DFT results

When fluorine on the carbon site adjacent to phosphorus on the silicon site (FC–PSi) in 4H-silicon carbide (4H polytype, charge 0, C1 symmetry, atom: the defect's F, with 2 Si as neighbours) is calculated with DFT (r2SCAN), the bond angle Si-F-Si is 152 degrees.